Simulation summary

Crystal & Space group & System & Method & Remark & Surface energy σ [J/m2] \\
\hline
(11-20) KPtO6I surface & P312 & film 5.2 angstroms in thickness & PBEsol & - & 0.82 \\
(0001) BaMo3Se3 surface & P63/m & film 11.2 angstroms in thickness & PBEsol & - & 0.99 \\
K2PdS2 & Pbam & (100) surface, 6.8 Å film & PET-OMAD-S (machine-learned potential) & - & 0.24 \\
(001) Au6Ag5In surface & Immm & film 18.2 angstroms in thickness & HSE06 & doubtful: it includes the strain energy of another functional's geometry & 0.94 \\
(110) VPt8 surface & I4/mmm & film 5.9 angstroms in thickness & MEAM (force field) & - & 2.39 \\
(110) SrCa2Al surface & P4mm & film 10.9 angstroms in thickness & HSE06 & doubtful: it includes the strain energy of another functional's geometry & 0.51 \\
(110) Ti3Ni2 surface & P4/mmm & film 8.4 angstroms in thickness & HSE06 & doubtful: it includes the strain energy of another functional's geometry & 1.56 \\
(001) Nb3Ga2C surface & P4132 & film 8.8 angstroms in thickness & PET-OMAD-S (machine-learned potential) & - & 2.45 \\
(001) Cu3ZnAl2 surface & Imma & film 12.5 angstroms in thickness & r2SCAN+rVV10 & doubtful: it includes the strain energy of another functional's geometry & 1.38 \\
(100) InAl2As2Sb surface & I-4m2 & film 8.5 angstroms in thickness & HSE03 & doubtful: it includes the strain energy of another functional's geometry & 0.61 \\
(001) YZr4N4 surface & I4/m & film 4.5 angstroms in thickness & PBEsol & - & 1.59 \\
NbAu2Ag & R3m & (11-20) surface, 5.8 Å film & r²SCAN & - & 1.29 \\
(001) Zr4TaN4 surface & I4/m & film 4.6 angstroms in thickness & PET-MAD-S 1.6 (machine-learned potential) & - & 1.78 \\
(100) GdIr2Si2 surface & I4/mmm & film 6.1 angstroms in thickness & r²SCAN & not the ground state & 2.18 \\
In3B2PAs4 & Imm2 & (100) surface, 7.6 Å film & mBEEF & doubtful: it includes the strain energy of another functional's geometry & 0.34 \\
(110) MgLa2 surface & P4/mmm & film 10.6 angstroms in thickness & HSEsol & doubtful: it includes the strain energy of another functional's geometry & 0.83 \\